r2SCAN+U run on Ni3TeO8 [P2] finished: bulk modulus = 175 GPa
r²SCAN run on Ga2RuNi [P4/mmm] finished: bulk modulus = 203 GPa
r²SCAN run on SrIn2Sn2 [P-3m1] finished: bulk modulus = 38 GPa
r²SCAN run on YZr4Zn5 [P4/mmm] finished: bulk modulus = 102 GPa
r²SCAN run on Co3Mn3Si2 [R3m] finished: bulk modulus = 166 GPa
r2SCAN+rVV10 run on InY3S [Cmcm] finished: bulk modulus = 71 GPa
r²SCAN run on AgZr2 [I4/mmm] finished: bulk modulus = 108 GPa
r²SCAN run on ordered K1.5Na0.5BeF4 [P-3m1] finished: bulk modulus = 39 GPa
r²SCAN run on alpha-silver(II) fluoride [Pbca] finished: bulk modulus = 57 GPa
r²SCAN run on barium tungstate-II finished: bulk modulus = 66 GPa; vs experiment: BaWO4 (I41/a): bulk modulus 57 GPa
r²SCAN run on Ga2Zr6B [P-62m] finished: bulk modulus = 114 GPa
r²SCAN run on Li2NaSb [Fm-3m] finished: bulk modulus = 31 GPa